Al(CH₃) on Al-terminated theta-CuAl₂(001), lateral cell area: 1.46 nm² by optB88-vdW//rev-vdW-DF2 (remark: not checked against measurements; the surface itself rearranges) → adlayer formation energy per adsorbate at 5.5/nm², with bulk Al, gaseous CH₄ and gaseous H₂ as reference states -0.16 eV, adlayer formation energy per adsorbate at 6.8/nm², with bulk Al, gaseous CH₄ and gaseous H₂ as reference states -0.04 eV, adlayer formation energy per adsorbate at 8.2/nm², with bulk Al, gaseous CH₄ and gaseous H₂ as reference states 0.10 eV, adlayer formation energy per adsorbate at 8.9/nm², with bulk Al, gaseous CH₄ and gaseous H₂ as reference states 0.21 eV
layer of adsorbed C5H7O2 on a Cu(111) slab, 1.41 nm² cell, acac: acetylacetonate by rev-vdW-DF2 (remark: not checked against measurements) → coverage-dependent average formation energy per adsorbate, θ = 5.0 nm⁻², relative to CH₄, H₂O and H₂ in the gas phase 5.55 eV
atomic N adsorbed on Si-terminated RhSi(011) (MnP structure type, axes b < a < c), lateral cell area: 1.58 nm² by rev-vdW-DF2 (remark: not checked against measurements; the surface itself rearranges; at best metastable in rev-vdW-DF2; lies above a mixture of thinner and denser layers in rev-vdW-DF2) → integral formation energy per adsorbate at 7.6 nm⁻², referred to gaseous N₂ 0.52 eV
an adlayer of C2H5 on Al-terminated Al3Ta(110), 1.4 nm² cell by optB88-vdW//rev-vdW-DF2 (remark: not checked against measurements; may be far too high, as forms that rebuild the surface were set aside) → adlayer formation energy per adsorbate at 8.6/nm², with gaseous CH₄ and H₂ as reference states 1.61 eV
adlayer of CoCp on Al/Co-terminated CoAl(110), lateral cell area: 0.91 nm² by RPBE//rev-vdW-DF2 (remark: not checked against measurements; may include the slab's own magnetism) → adlayer formation energy per adsorbate at 1.1/nm², with bulk Co, gaseous CH₄ and gaseous H₂ as reference states 5.98 eV, adlayer formation energy per adsorbate at 3.3/nm², with bulk Co, gaseous CH₄ and gaseous H₂ as reference states 6.57 eV, adlayer formation energy per adsorbate at 4.4/nm², with bulk Co, gaseous CH₄ and gaseous H₂ as reference states 7.13 eV
atomic hydrogen adsorbed as a layer on Ni/Si-terminated NiSi(111), lateral cell area: 1.16 nm² by rev-vdW-DF2 (remark: not checked against measurements; the surface itself rearranges) → integral formation energy per adsorbate at 10.4 nm⁻², referred to gaseous H₂ -0.22 eV, integral formation energy per adsorbate at 23.3 nm⁻², referred to gaseous H₂ 0.08 eV
atomic F adlayer on Rh(111), lateral cell area: 1.01 nm² by r2SCAN+rVV10//rev-vdW-DF2 (remark: at best metastable in rev-vdW-DF2; may be far too high, as forms that rebuild the surface were set aside; the slab's lower magnetic state isn't used) → integral formation energy per adsorbate at 19.9 nm⁻², referred to gaseous F₂ -1.73 eV
adlayer of NiCp on Si-terminated NiSi2(111), lateral cell area: 1.54 nm² by r2SCAN+rVV10//rev-vdW-DF2 (remark: not checked against measurements) → adlayer formation energy per adsorbate at 0.7/nm², with bulk Ni, gaseous CH₄ and gaseous H₂ as reference states 5.22 eV, adlayer formation energy per adsorbate at 1.3/nm², with bulk Ni, gaseous CH₄ and gaseous H₂ as reference states 5.18 eV, adlayer formation energy per adsorbate at 2.0/nm², with bulk Ni, gaseous CH₄ and gaseous H₂ as reference states 5.21 eV, adlayer formation energy per adsorbate at 2.6/nm², with bulk Ni, gaseous CH₄ and gaseous H₂ as reference states 5.19 eV, adlayer formation energy per adsorbate at 3.9/nm², with bulk Ni, gaseous CH₄ and gaseous H₂ as reference states 5.93 eV
CN adlayer on the Si-terminated CoSi₂ (111) facet, lateral cell area: 1.12 nm² by RPBE//rev-vdW-DF2 (remark: not checked against measurements) → coverage-dependent average formation energy per adsorbate, θ = 0.9 nm⁻², relative to CH₄, NH₃ and H₂ in the gas phase 3.03 eV, coverage-dependent average formation energy per adsorbate, θ = 3.6 nm⁻², relative to CH₄, NH₃ and H₂ in the gas phase 2.98 eV, coverage-dependent average formation energy per adsorbate, θ = 5.4 nm⁻², relative to CH₄, NH₃ and H₂ in the gas phase 3.01 eV, coverage-dependent average formation energy per adsorbate, θ = 8.1 nm⁻², relative to CH₄, NH₃ and H₂ in the gas phase 3.06 eV, coverage-dependent average formation energy per adsorbate, θ = 9.0 nm⁻², relative to CH₄, NH₃ and H₂ in the gas phase 3.18 eV
an adlayer of CN on Si-terminated HfSi(210) (axes b < c < a), 1.07 nm² cell by optB88-vdW//rev-vdW-DF2 (remark: not checked against measurements; the surface itself rearranges; at best metastable in rev-vdW-DF2; may be far too high, as forms that rebuild the surface were set aside) → coverage-dependent average formation energy per adsorbate, θ = 11.2 nm⁻², relative to CH₄, NH₃ and H₂ in the gas phase 2.61 eV
an adlayer of CH2CHCH2 on Mo(321), 1.11 nm² cell by r2SCAN+rVV10//rev-vdW-DF2 → adlayer formation energy per adsorbate at 6.3/nm², with gaseous CH₄ and H₂ as reference states 2.50 eV, adlayer formation energy per adsorbate at 7.2/nm², with gaseous CH₄ and H₂ as reference states 2.71 eV
an adlayer of NH2 on Ru(10-15), 1.35 nm² cell by optB88-vdW//rev-vdW-DF2 (remark: a forced packing, past saturation) → adlayer formation energy per adsorbate at 16.2/nm², with gaseous NH₃ and H₂ as reference states 0.09 eV